- isolated neutral Na–Sb diatomic system, lowest-energy electronic solution found, vs. two non-interacting atoms: scalar-relativistic MP2 (remark: not checked against measurements) V(r = 0.5 Å) 1082.6 eV, V(r = 0.6 Å) 622.4 eV, V(r = 0.7 Å) 385.2 eV, V(r = 0.8 Å) 247.7 eV, V(r = 0.9 Å) 156.0 eV, V(r = 1 Å) 98.18 eV
- Ir(111)-(2×2) with 0.25 ML of O in fcc sites, Ru atom (bonded to 4 O) of intact adsorbed RuO4, 0.98 nm⁻² coverage: r²SCAN ΔSCF on r²SCAN+rVV10 geometries (remark: its lab check passed, but had no case like this; its calibration, in a metal, may not carry over; a bond of the surface opens; less sure for a transition metal in a compound) E_B(Ru 3d5/2) (E_F = 0, calibrated to one experimental line) 282.45 eV
- gas-phase dissociative electron attachment e⁻ + GaMe(NMe2)2 → Ga(NMe2)2 + CH3⁻: ωB97M-V//ωB97X-D3(BJ) (remark: not checked against measurements) 0 K thermochemical threshold energy 3.26 eV
- tetragonal rutile SnO2, Zn incorporated on the Sn sublattice (Zn_{Sn}): DD-RSH-CAM ZPL (e⁻ capture at q = 0) 2.10 eV, Franck–Condon shift for electron capture at charge 0 1.30 eV, mean energy of the phonons coupled to electron capture by a center of charge 0 54 meV, Huang–Rhys factor S (lower bound, electron capture, q = 0) 24.3, classical barrier for nonradiative electron capture in the 0 charge state 0.12 eV, photoluminescence peak energy for radiative recombination of a conduction-band electron with the defect in charge state 0 0.80 eV